{"formula": "CrFeNb2O8", "sg": "#44", "xc": "PBE+U", "cell length a [angstrom]": 6.711, "cell length b [angstrom]": 6.715, "c-axis length [angstrom]": 6.136}
{"formula": "β-MoGe2", "sg": "I4/mmm", "xc": "MS2", "density of states within about 0.2 eV of the Fermi energy [states/eV per atom]": 0.162, "Fermi velocity averaged over the Fermi surface [10⁵ m/s]": 4.009}
{"formula": "MnNiSe2", "sg": "#160", "case": "lattice parameters set to MnNiTe2 values", "xc": "rev-vdW-DF2", "mean NN distance [angstrom]": 2.353, "average of the 4 shortest interatomic distances from the Se site [angstrom]": 2.419}
{"formula": "ordered Ga0.2Al0.8P", "sg": "#44", "xc": "GGA-PBEsol", "remark": "doubtful", "CBM effective mass [m₀]": 0.33}
{"formula": "VFe2Co", "sg": "P4/mmm", "case": "+0.75% uniaxial strain along [100]", "xc": "MACE-MPA-0 (machine-learned potential)", "strain energy Es [meV atom⁻¹]": 0.238, "σ (uniaxial, tension positive) [GPa]": 0.855}
{"formula": "Cr2SbP2", "sg": "#194", "xc": "DFT-LDA", "remark": "doubtful: it includes the strain energy of another functional's geometry", "ΔEf [eV/atom]": 0.02}
{"formula": "AgMgAsS3", "sg": "#9", "xc": "MACE-MPA-0 (machine-learned potential)", "ΔEf [eV/atom]": -0.53}
{"formula": "zinc-blende GaBi", "sg": "F-43m", "xc": "revPBE+D3(BJ)", "calculated E_gap [eV]": 0.00}